Simulation summary

Within DFT-HSE06, Si substituting for As (site 2 of 2) in a sheet of As2O3 (1 in 8) (remark: doubtful) is found to have an electron affinity of 2.56 eV.
Within BEEF-vdW, Ge2 Ni1 Y1 Zn1(100) surface (space group I4̄m2) (8.0 Å thick film) is found to have a density of states within about 0.2 eV of the Fermi level of 0.528 states/eV per atom.